First-principles data

Crystal, Symmetry, Case, Method, Remark, Result
monoclinic CaV₃O₈, C2/m, -, PBEsol+DMFT, -, largest screened d-shell local moment in the paramagnetic phase 0.948 μB; max. d-shell μ_inst 1.531 μB
TiCo2IrSi5, P3m1, +1% biaxial strain in the (0001) plane, LDA, -, average DOS within approximately ±0.2 eV of the Fermi level 0.542 states/eV per atom
tetragonal RhNiCu₃Al₅, P4mm, -, BEEF-vdW, -, average DOS within approximately ±0.2 eV of the Fermi level 0.325 states/eV per atom
tetragonal In₃Ga₂P₄As, I-4m2, at 6 gigapascals, GFN1-xTB (tight binding), -, volume per atom 23.0 A^3/atom
HgCu3S3Te, P3m1, -, HSE06, -, average DOS within approximately ±0.2 eV of the Fermi level 0.436 states/eV per atom
Li3Y3Pd2PtSi3, Cm, Imm2 order, HSE06, -, theoretical energy band gap 0.96 eV
Pd7Al, I4/mmm, -, PBEsol, without LO-TO splitting, highest-frequency Γ mode without LO–TO splitting 253 cm-1
triclinic PdS₂Br₆, P-1, in the PdS₂Cl₆ lattice, N12, -, theoretical energy band gap 1.00 eV
MoPt2-type VPt₂, -, -, BEEF-vdW, -, average DOS within approximately ±0.2 eV of the Fermi level 0.751 states/eV per atom; Fermi velocity averaged over the Fermi surface 4.314 10⁵ m/s
rhombohedral SiCl₃, R-3, -, rev-vdW-DF2, -, median of the optical transition energies 9.070 eV
Co3NiCu2, P4mm, -, PBEsol+SOC, -, average DOS within approximately ±0.2 eV of the Fermi level 0.973 states/eV per atom; maximum site-projected spin moment 1.604 μB; maximum absolute m_orb over all atomic sites 0.079 μB
monoclinic HgAsP, C2, uniaxial strain ε = -1.2% along [010], r2SCAN, -, average DOS within approximately ±0.2 eV of the Fermi level 0.287 states/eV per atom